Simulation summary

[MACE-MPA-0 (machine-learned potential)] lutetium scandium gallium oxide LuScGa2O6 [#164] (remark: doubtful: the cell and its end members may not have kept one structure): formation energy referenced to the P63/mmc phases of LuGaO3 and ScGaO3 = 5.878 meV atom⁻¹